r2SCAN+U predicts that LiZn7Ni7AlO16 in R3m has a largest atomic moment of 1.68 μB, a magnetisation of 0.08 T and a lead of parallel spins over the best other order of -6 meV per magnetic atom.

r2SCAN+U predicts that LuNiO3 perovskite in No. 14 has a largest atomic moment of 1.49 μB, a magnetisation of 0.23 T and a lead of parallel spins over the best other order of 24 meV per magnetic atom. Experimentally, it has an ordered moment of 0.7 μB (monoclinic P21/n, for Ni, smaller-moment Ni site, charge-ordered).

r2SCAN+rVV10 predicts that GdCd7Zn8AsTe7Se8 in Cm (remark: the magnetic order is undecided) has a largest atomic moment of 7.00 μB, a magnetisation of 0.09 T and a lead of parallel spins over the best other order of 0.0 meV per magnetic atom.

r2SCAN+U predicts that Al3CrO6 in No. 146 has a largest atomic moment of 2.42 μB, a magnetisation of 0.00 T and a lead of parallel spins over the best other order of -2 meV per magnetic atom.